Calculated properties

When vanadium monoboride (Cmcm) (cell parameters taken from TiB) is calculated with DFT-r2SCAN, the density of states within about 0.2 eV of the Fermi energy is 0.365 states/eV per atom and the mean Fermi speed is 3.413 10⁵ m/s.
When Al4Mo (R-3m) is calculated with MS1, the density of states within about 0.2 eV of the Fermi energy is 0.424 states/eV per atom.